Q: What does r2SCAN+rVV10 shifted to the HSE06 gap give for BrCl$_{4}$Np (P-1, No. 2)?
A: The refractive index at 589 nm (at 59° from b) is 2.13, the refractive index at 589 nm (at 34° from c) is 2.52 and the refractive index at 589 nm (at 28° from a) is 2.59.

Task: estimate the r2SCAN shifted to the HSE06 gap result for AgRhS2 (R3m).
Answer: refractive index at 589 nm (across c) 4.73 and refractive index at 589 nm (along c) 4.79

Q: What does r2SCAN+rVV10 shifted to the HSE06 gap give for KLaTeS (R3m)?
A: The refractive index at 589 nm (across c) is 2.61 and the refractive index at 589 nm (along c) is 2.39.

Task: estimate the r2SCAN+rVV10 shifted to the HSE06 gap result for TlAgRe2O8 (C2/m).
Answer: refractive index at 589 nm (nearly perpendicular to the ab plane) 2.08, refractive index at 589 nm (along b) 2.12 and refractive index at 589 nm (at 9° from a) 2.15

Task: estimate the r2SCAN+rVV10 shifted to the HSE06 gap result for C$_{4}$H$_{14}$F$_{6}$N$_{8}$S$_{2}$Si (P-1, No. 2).
Answer: refractive index at 589 nm (at 30° from b) 1.51, refractive index at 589 nm (at 39° from c) 1.76 and refractive index at 589 nm (at 51° from c) 1.88

Task: estimate the r2SCAN+rVV10 shifted to the HSE06 gap result for C8H18N2O4 (P-1).
Answer: refractive index at 589 nm (at 14° from b) 1.53, refractive index at 589 nm (at 47° from a) 1.59 and refractive index at 589 nm (at 44° from a) 1.65

Task: estimate the r2SCAN shifted to the HSE06 gap result for LiO$_{4}$RhSn (Imma, No. 74).
Answer: refractive index at 589 nm (along a) 2.19, refractive index at 589 nm (along b) 2.09 and refractive index at 589 nm (along c) 2.10

Task: estimate the r2SCAN+rVV10 shifted to the HSE06 gap result for BaCaSe$_{2}$ (P6$_{3}$/mmc, No. 194).
Answer: refractive index at 589 nm (across c) 2.34 and refractive index at 589 nm (along c) 2.43

Q: What does r2SCAN shifted to the HSE06 gap give for AgCd$_{2}$GaS$_{4}$ (I-42m, No. 121)?
A: The refractive index at 589 nm (across c) is 2.54 and the refractive index at 589 nm (along c) is 2.60.

Task: estimate the r2SCAN+rVV10 shifted to the HSE06 gap result for C$_{3}$H$_{14}$FInN$_{2}$O$_{6}$P$_{2}$ (P-1, No. 2).
Answer: refractive index at 589 nm (at 41° from b) 1.59, refractive index at 589 nm (at 50° from b) 1.60 and refractive index at 589 nm (at 40° from c) 1.61

Q: What does r2SCAN shifted to the HSE06 gap give for O$_{6}$PtSr$_{2}$Ti (P2$_{1}$/c, No. 14)?
A: The refractive index at 589 nm (along b) is 2.48, the refractive index at 589 nm (at 7° from c) is 2.48 and the refractive index at 589 nm (nearly perpendicular to the bc plane) is 2.49.

Q: What does r2SCAN shifted to the HSE06 gap give for H$_{2}$O$_{14}$P$_{4}$RaSi (P-1, No. 2)?
A: The refractive index at 589 nm (at 19° from b) is 1.59, the refractive index at 589 nm (at 39° from c) is 1.61 and the refractive index at 589 nm (at 23° from a) is 1.63.

Q: What does r2SCAN shifted to the HSE06 gap give for AgGaMo2O8 (P-3m1)?
A: The refractive index at 589 nm (across c) is 2.02 and the refractive index at 589 nm (along c) is 2.04.

Q: What does r2SCAN+rVV10 shifted to the HSE06 gap give for BaMgS$_{2}$ (Pmmn, No. 59)?
A: The refractive index at 589 nm (along a) is 2.20, the refractive index at 589 nm (along b) is 2.24 and the refractive index at 589 nm (along c) is 2.25.

Q: What does r2SCAN shifted to the HSE06 gap with spin–orbit coupling give for LaAu3(CN)6·3H2O (P63/mcm)?
A: The refractive index at 589 nm (across c) is 2.61 and the refractive index at 589 nm (along c) is 2.14.

Task: estimate the r2SCAN shifted to the HSE06 gap with spin–orbit coupling result for BiCs$_{2}$Mg$_{2}$Sb (P4mm, No. 99).
Answer: refractive index at 589 nm (across c) 3.58 and refractive index at 589 nm (along c) 3.33